Compound  Space group  Case  Theory  Result  experiment
orthorhombic BaMgPt2O6  Cmcm, orthorhombic  -  HSE06  calculated Eg^dir 4.08 eV  -
Ta4C3SCl  R3m  -  PBEsol  K0 86 GPa  -
cubic Y3Au3Sb4  I-43d, cubic  -  r²SCAN+rVV10  K0 90 GPa  -
rhombohedral SiO2  R-3c, rhombohedral  temperature: 300  Boltzmann equation in PET-MAD, on a structure that the potential relaxed and DFT didn't  orientationally averaged κph at room temperature from the BTE with MLIP force constants 19.00 W/m·K; κL along the highest-κL direction (BTE, MLIP, 300 K) 21.31 W/m·K; MLIP-BTE phonon thermal conductivity at room temperature, minimised over all directions 17.85 W/m·K; ratio of largest to smallest principal lattice thermal conductivity at room temperature from the phonon Boltzmann equation with a machine-learnt potential 1.19; average isotopically pure lattice thermal conductivity at room temperature (BTE, machine-learning potential) 19.05 W/m·K; mean relative phonon linewidth at room temperature (BTE, machine-learning potential) 0.70 %  SiO2 (amorphous, fused quartz glass): thermal conductivity = 1.4 W/(m K)